First-principles data

Within r2SCAN, Mg₂ZrSiO₆ (R3) is found to have a mean electron effective mass of 1.74 electron masses.
Within HSE06, the cesium thallium antimonide Cs₄TlSb₃ (Pmm2) is found to have a theoretical band gap of 0.00 eV.
Within r2SCAN, stannite Cu2ZnGeSe4 (I-42m) (+2.25% biaxial strain in the (110) plane, other dimensions held) is found to have a mean distance to the nearest neighbour of 2.440 Å, a shortest distance from Se to its first shell of neighbours of 2.429 Å and a longest distance from Se to its first shell of neighbours of 2.526 Å.
BaCaScNbO₆ (R3) was studied in SevenNet-0 (machine-learned potential), where its volume equals 13.8 Å³ per atom.
the hafnium tantalum carbide Hf₃TaC₄ (Pm3̄m) was studied in LDA, where its volume equals 11.6 Å³ per atom.
Within rev-vdW-DF2, the zirconium nickel arsenide ZrNiAs (Cmcm) (-0.8% equibiaxial strain in (001)) is found to have a volume of 16.8 Å³ per atom.
Cu₂GeAs₂ (I4̄2d) was studied in LDA, where its volume equals 18.0 Å³ per atom.
Within SCAN+rVV10, KBaP (F-43m) is found to have a formation energy of -0.86 eV per atom.
Within TASK, ordered Sr₀.₅Ca₀.₅F₂ (P4/mmm) (-3% equibiaxial strain in (001), other strain components zero) is found to have a theoretical band gap of 10.48 eV.
the rubidium lithium platinum fluoride RbLiPtF₆ (P312) was studied in SevenNet-0 (machine-learned potential), where its formation energy equals -2.11 eV per atom.
Within PBEsol, the Ag-Fe compound Ag₈Fe (I4/mmm) (remark: not the ground state) is found to have a lowest optical phonon at the zone centre (negative if imaginary) of 91.22 cm⁻¹.
the mercury tin selenide Hg₄SnSe₅ (R3̄m) (keeping the Pb₄SnSe₅ lattice) was studied in r2SCAN (remark: doubtful), where its density of states within about 0.2 eV of the Fermi level equals 0.339 states/eV per atom.